DFT results

Task: estimate the PBEsol on rescaled r2SCAN geometries result for a substrate-free layer, 1.28 nm thick, parallel to the (100) plane of NiSi (No. 62) (20 atomic layers, both faces Si-terminated and cut 0.87 Å above the next Ni layer, with 5.4 F atoms/nm² adsorbed in an ordered layer on the top face, 300 K, current along [001]) (remark: not checked against measurements).
Answer: G_ball/W (ΔEF = -0.2 eV) 4.82 G₀/nm, G_ball/W (ΔEF = -0.1 eV) 4.97 G₀/nm, G_ball/W (ΔEF = +0.1 eV) 5.87 G₀/nm and G_ball/W (ΔEF = +0.2 eV) 6.74 G₀/nm

Q: What does r2SCAN give for a substrate-free layer, 0.7 nm thick, parallel to the (110) plane of Nb (No. 229) (3 atomic layers, with 6.4 F atoms/nm² adsorbed in an ordered layer on the top face, 300 K, current along [001]) (remark: not checked against measurements)?
A: The G_ball/W (ΔEF = -0.2 eV) is 12.6 G₀/nm, the G_ball/W (ΔEF = -0.1 eV) is 12.4 G₀/nm, the G_ball/W (ΔEF = +0.1 eV) is 11.7 G₀/nm and the G_ball/W (ΔEF = +0.2 eV) is 11.7 G₀/nm.

Task: estimate the RPBE on rescaled r2SCAN geometries result for a free-standing 2.84 nm thick (111) film of Al2Sc (Fd-3m) (25 atomic layers, both faces Al-terminated and cut 1.64 Å above the next Sc layer, 300 K, current along [10-1]) (remark: not checked against measurements).
Answer: width-normalized ballistic conductance 15.5 G₀/nm, ballistic conductance per unit cross-sectional area 0.419 ×10¹⁵ S/m², ratio of ballistic conductance per cross-sectional area to that of the bulk 0.785 and conductivity relative to bulk at the same constant relaxation time 0.633